- bixbyite indium(III) oxide (space group Ia-3), C–W complex (C_O–W_In), charge +1, on the In site with 6 O at 2.13 to 2.23 Å, atom: C with 1 W at 1.82 Å and 3 In at 2.27 to 2.35 Å, part of the defect: r2SCAN meta-GGA ground-state q_Bader(C) -1.31 e